{"formula": "ordered Mg0.4Cd0.6S0.4Se0.6(010) surface", "sg": "Cm", "case": "film thickness 4.2 Å", "xc": "r2SCAN", "surface energy [J/m2]": 0.40}
{"formula": "NaGaO2(110) surface", "sg": "I-42d", "case": "film thickness 5.5 Å", "xc": "SCAN", "remark": "doubtful: it includes the strain energy of another functional's geometry", "surface energy [J/m2]": 1.25}
{"formula": "BeZnGe2As4(100) surface", "sg": "I-4", "case": "film thickness 13.8 Å", "xc": "r2SCAN+D3(BJ)-ATM", "surface energy [J/m2]": 1.20}
{"formula": "BeCdSe2(110) surface", "sg": "I-42d", "case": "film thickness 8.0 Å", "xc": "LDA", "remark": "doubtful: it includes the strain energy of another functional's geometry", "surface energy [J/m2]": 0.65}
{"formula": "NpCl3(0001) surface", "sg": "P63/m", "case": "film thickness 10.5 Å", "xc": "MACE-MPA-0 (machine-learned potential)", "surface energy [J/m2]": 0.29}
{"formula": "ZrPtGe(001) surface", "sg": "Pnma", "case": "film thickness 3.8 Å", "xc": "r2SCAN+SOC", "surface energy [J/m2]": 1.95}
{"formula": "Hf5Ru4Co(101) surface", "sg": "P4/mmm", "case": "film thickness 6.3 Å", "xc": "HISS", "remark": "doubtful: it includes the strain energy of another functional's geometry", "surface energy [J/m2]": 2.95}
{"formula": "BaVN3(100) surface", "sg": "Cmcm", "case": "film thickness 4.2 Å", "xc": "PET-OMat-S (machine-learned potential)", "remark": "doubtful: the cells may differ in a second way, such as a distortion that only some of them made, so their differences needn't come from the stated change", "surface energy [J/m2]": 1.08}
{"formula": "SnSeTe(100) surface", "sg": "C2/m", "case": "film thickness 17.5 Å", "xc": "HSE06", "remark": "doubtful: it includes the strain energy of another functional's geometry", "surface energy [J/m2]": -0.05}
{"formula": "NbRh8", "sg": "I4/mmm", "case": "(001) surface, 7.6 Å film", "xc": "HSE12s", "remark": "doubtful: it includes the strain energy of another functional's geometry", "surface energy [J/m2]": 2.86}
{"formula": "AlNbO4(010) surface", "sg": "P21212", "case": "film thickness 9.9 Å", "xc": "SevenNet-l3i5 (machine-learned potential)", "surface energy [J/m2]": 0.97}
{"formula": "PdAg3(10-11) surface", "sg": "P63/mmc", "case": "film thickness 10.1 Å", "xc": "r2SCAN", "surface energy [J/m2]": 1.20}